| crystal | symmetry | case | method | result |
|---|---|---|---|---|
| SnGeSi$_{14}$ | P-42m | Ga$_\text{Si}$ defect (site 1 of 5), 1 in 28 | DFT (PBE) | cell length a 5.560 Å; length of lattice vector c 11.19 Å; average distance from the dopant site to its 4 nearest neighbors 2.451 Å; volume change per atom 0.607 % |
| IrRhZnGe | F-43m | - | DFT (PBE) | bulk modulus K 200 GPa |